Simulation summary

Compound & Symmetry & System & Method & Remark & Result \\
\hline
Ba$_{2}$Cu$_{2}$Cd$_{2}$S$_{5}$ & C2/m, #12 & H in an interstitial position (H$_\text{i}$) & r2SCAN with HSE06 band edges & - & unpaired-electron count n$_{unp}$ at a net charge of +1 0.00; unpaired-electron count n$_{unp}$ at a net charge of 0 1; unpaired-electron count n$_{unp}$ at a net charge of -1 0.00 \\
Y$_{4}$Ga$_{2}$O$_{9}$ & P2$_{1}$/c, #14 & O-site vacancy (V$_\text{O}$), 4e (0.32, 0.73, 0.39), under optimal growth conditions for forming this defect & r2SCAN with HSE06 band edges & further charges may be stable & defect formation enthalpy with the Fermi energy at midgap -0.29 eV \\
(10$\bar{1}$0)-oriented CoNb$_{4}$S$_{8}$ surface & P6$_{3}$/mmc, #194 & terminated by 2 Nb over 4 S & r2SCAN meta-GGA & - & mean of the two principal surface stresses (tension positive) 0.9 N/m \\
CaCu2O4 & I41/a & Li on Ca's site, in equilibrium with the phases into which the crystal would decompose & r2SCAN with HSE06 band edges & - & formation energy E$_{f}$ of the defect with charge +1 for a Fermi level at the top of the valence band 2.34 eV; formation energy E$_{f}$ of the defect with charge -1 for a Fermi level at the top of the valence band 3.75 eV \\
LiTa$_{3}$O$_{8}$ & C2/c, #15 & O-site vacancy (V$_\text{O}$), Wyck. 8f, x/a = 0.15, y/b = 0.05, z/c = 0.06 & r2SCAN with HSE06 band edges & further charges may be stable & emission linewidth at 300 K for hole capture by the +1 charge state 0.75 eV \\
SrSi$_{7}$N$_{10}$ & Pc, #7 & Si self-interstitial (Si$_\text{i}$) & r2SCAN with HSE06 band edges & - & unpaired-electron count n$_{unp}$ at a net charge of +4 0.00; unpaired-electron count n$_{unp}$ at a net charge of +3 1; unpaired-electron count n$_{unp}$ at a net charge of +2 0.00; unpaired-electron count n$_{unp}$ at a net charge of +1 1; unpaired-electron count n$_{unp}$ at a net charge of 0 0.00; unpaired-electron count n$_{unp}$ at a net charge of -2 0.00 \\
B2 ErZn & - & Er–Zn antisite pair, charge: 0 & r2SCAN meta-GGA & - & defect formation energy E$_{form}$ of a closely spaced antisite pair 2.28 eV \\
V$_{x}$Ti$_{1-x}$O$_{2}$ (x = 0.1) & Pnma, #62 & chemically disordered alloy & r2SCAN+U & - & enthalpy of formation -3.16 eV/atom \\
C14H11CsO4 & C2/c & - & HSE06 hybrid DFT & - & calculated single-layer band gap 4.76 eV \\
(011)-oriented kieserite-type ZnSeO$_{4}$·H$_{2}$O surface & - & terminated by O (out of 3 O) over 2 O (out of 3 O) and SeH, from the bulk band edges & r2SCAN meta-GGA & - & ionization energy 8.34 eV \\
SrY$_{2}$Si$_{3}$O$_{10}$ & P$\bar{1}$, #2 & F replacing O (F$_\text{O}$), 2i site at (0.03, 0.71, 0.04), under the growth conditions most favorable for the defect & r2SCAN with HSE06 band edges & - & defect formation enthalpy with the Fermi energy at midgap 0.09 eV \\
SnO & - & Cl migration by the interstitial mechanism, tetragonal, charge +1 & RPA+ on r2SCAN's orbitals & this method missed its lab check & (0 0 1) in-plane migration barrier 1.22 eV \\